SevenNet-0 (machine-learned potential) predicts that the tetragonal potassium bismuth sulfide(110) surface [P4/mmm, #123] (14.8 Å thick layer) has a surface formation energy of -0.09 J/m^2.

GGA-PBEsol gives the (10-10) surface of wurtzite AlAs [P63mc] (17.4 Å film) a surface formation energy of 0.71 J/m^2.

GGA-PBEsol predicts that the (100) face of orthorhombic TiPdSi2 (titanium palladium silicide) [Pmn21, #31] (9.8 Å thick layer) has a surface formation energy of 1.31 J/m^2.

r²SCAN predicts that the monoclinic intermetallic NiAl5(100) surface [C2/m, #12] (20.0 Å thick layer) (remark: doubtful: it includes the strain energy of another functional's geometry) has a surface formation energy of 0.88 J/m^2.